The band of the Si-O stretch of OH bonded to Si (the higher in wavenumber of 2 such; one mode per cell) at the reacting site after the step O-H* + Hf(MeCp)2Me(OMe) → O-Hf(MeCp)Me(OMe)* + MeCpH on SiO2(101) (α-cristobalite, 4.9 single silanols/nm²) (simulation cell of 1.6 nm²) was studied in DFT-PBEsol (remark: not checked against measurements; the product may have lower forms), where its infrared intensity I_⊥ (per cell, field perpendicular to the surface plane) equals 46 km/mol.